Calculated properties

LDA gives a neutral missing Ta atom (v_Ta) (6-fold site) in hexagonal InTa3B2 (P63/mmc) (36-atom supercell, elemental reference states) (remark: doubtful: it includes the strain energy of another functional's geometry) an E_f of 8.01 eV.

r²SCAN0 predicts that KNaPdAs2 (Cmcm) has a calculated VBM–CBM gap of 2.13 eV.

HSE06 gives Cd on the Zn site (Cd_Zn) in tetragonal ZnPd2Ti (I4/mmm) (doped with 11.1% cadmium) (remark: doubtful: the average over energy may be far from the value at the Fermi level itself, and can even change the other way) a near-Fermi-level density of states (DOS, window half-width ≈ 0.4 eV) of 0.454 states/eV per atom.

PBEsol gives the (11-20) trigonal IrMnLiO6 surface (P312) (d_slab = 7.5 Å) a near-Fermi-level density of states (DOS, window half-width ≈ 0.2 eV) of 0.383 states/eV per atom, a DOS spin polarization near E_F of 77.70 % and a largest on-site spin moment of 2.223 μB.

HSE06 predicts that the (11-20) rhombohedral RhLa2 surface (R-3m) (d_slab = 6.4 Å) (remark: doubtful: it includes the strain energy of another functional's geometry) has a surface energy of 0.89 J/m2.

TM gives neutral interstitial B (B_i) in cubic NiPt7 (Fm-3m) (32-atom supercell) a near-Fermi-level density of states (DOS, window half-width ≈ 0.4 eV) of 1.265 states/eV per atom, a DOS spin polarization near E_F of -22.35 % and a largest on-site spin moment of 0.978 μB.

HSE06 gives a neutral missing Hf atom (v_Hf) in tetragonal Zn2ZrHf (P4/mmm) (32-atom supercell, elemental reference states) (remark: doubtful: it includes the strain energy of another functional's geometry) an E_f of 1.97 eV.

PBEsol gives tetragonal Pd7V (I4/mmm) (remark: without LO-TO splitting) a highest phonon wavenumber at q = 0 (without LO–TO splitting) of 230 1/cm.

r²SCAN predicts that the (1 1 0) cubic AlNi2Mg surface (Fm-3m) (d_slab = 6.2 Å) has a surface energy of 1.55 J/m2.

r²SCAN+rVV10 predicts that triclinic MnAs2F12 (P-1) has an E_form of -2.45 eV per atom.

PET-MAD-S 1.6 (machine-learned potential) predicts that cubic WTa6Ti (Pm-3) has a cell volume per atom of 17.8 Å^3/atom.

r²SCAN predicts that a neutral Cu interstitial in BaCrSeO6 (C2) (27-atom cell) (remark: doubtful) has a maximum host-atom displacement of 0.258 Å.

PBEsol gives the (0 1 0) orthorhombic NiPt6Co2 surface (Fmmm) (d_slab = 5.6 Å) a near-Fermi-level density of states (DOS, window half-width ≈ 0.2 eV) of 1.207 states/eV per atom, a DOS spin polarization near E_F of -38.10 % and a largest on-site spin moment of 2.069 μB.

HSE06 gives the (1 0 0) monoclinic Ni5Fe2 surface (C2/c) (d_slab = 10.9 Å) a net spin moment of 1.51 μB/atom.

MACE-MPA-0+D3(BJ) (machine-learned potential) gives Cs on the K site (Cs_K) in rhombohedral NbKO3 (R3m) (1/9 substitution) a substitutional energy of 1.17 eV.

HSEsol gives MnFe6Ga6 (Immm) a near-Fermi-level density of states (DOS, window half-width ≈ 0.4 eV) of 0.288 states/eV per atom, a DOS spin polarization near E_F of -42.53 % and a largest on-site spin moment of 4.122 μB.

r²SCAN+D3(BJ)-ATM gives a neutral missing Cl atom (v_Cl) (site 1 of 2) in rhombohedral Sn2NaKCl6 (R3) (30-atom supercell) a calculated maximum gap around the Fermi energy of 1.723 eV and a calculated E_LUMO − E_HOMO of 1.101 eV.

SevenNet-l3i5 (machine-learned potential) gives rhombohedral Al3Ga3In2N8 (R3m) an elastic stiffness constant C44 of 85.49 GPa and a Poisson's ratio (Voigt–Reuss–Hill average) of 0.317.

r²SCAN gives the (110) surface of MoPt3 (Pmmm) (9.0 Å film) an electron work function of 5.36 eV.

HSE06 predicts that tetragonal Al4Ga2CdLa (P4/mmm) has a calculated VBM–CBM gap of 0.00 eV.

vdW-DF2 predicts that the (1 1 0) tetragonal MgCN2 surface (I-42d) (d_slab = 15.8 Å) (remark: doubtful: the cells may differ in a second way, such as a distortion that only some of them made, so their differences needn't come from the stated change) has a VBM depth below vacuum of 6.52 eV.

r²SCAN predicts that the (1 0 1) tetragonal CaSr5 surface (P4/mmm) (d_slab = 13.2 Å) has an electron work function of 2.51 eV.

PBEsol gives NiSbO2 (C2221) a cell volume per atom of 13.3 Å^3/atom.

PBEsol+DMFT gives Ge on the Si site (Ge_Si) in cubic Al3Fe2Si (Fd-3m) (1/4 substitution) a largest screened d-shell local moment in the paramagnetic phase of 0.255 μB and a largest equal-time local magnetic moment of any d shell of 1.652 μB.

r²SCAN+SOC predicts that the (11-20) trigonal Pt2RhRu5 surface (P3m1) (d_slab = 5.4 Å) has an electron work function of 4.72 eV.

r²SCAN predicts that a neutral missing Sn atom (v_Sn) (5-fold site) in tetragonal BiSn3Rh4Sr2 (P-4m2) (30-atom supercell) has a near-Fermi-level density of states (DOS, window half-width ≈ 0.4 eV) of 0.524 states/eV per atom.

r²SCAN gives a neutral missing Y atom (v_Y) in cubic Au5Y (F-43m) (Y-rich case, periodic cell with 24 atoms) an E_f of 3.51 eV.

r²SCAN+D3(BJ)-ATM gives Ga on the Ti site (Ga_Ti) in a sheet of TiHfSSe3 (1/6 substitution) an electron work function of 6.14 eV.

HSE06 predicts that the (0 0 1) orthorhombic ZnNi4O5 surface (Immm) (d_slab = 7.3 Å) (remark: not the ground state) has a VBM depth below vacuum of 4.77 eV.

PBEsol predicts that Ir on the Rh site (Ir_Rh) (next to 4 Mg and 4 Y) in trigonal Rh3Y2Mg (P-3m1) (1/18 substitution) has a near-Fermi-level density of states (DOS, window half-width ≈ 0.4 eV) of 0.357 states/eV per atom.

rSCAN gives a neutral In-on-P antisite (site 5 of 5) in In2Al3P5 (Cm) (30-atom cell) a total spin magnetic moment of the cell of 2 μB and a largest on-site spin moment of 0.356 μB.

LDA predicts that trigonal Nb2SrBa3O9 (P-3m1) (remark: doubtful: it includes the strain energy of another functional's geometry) has an E_form of -3.26 eV per atom.